Calculated properties

VFeBi in F4̄3m
functional: DFT (r2SCAN)
formation enthalpy: 0.3 eV per atom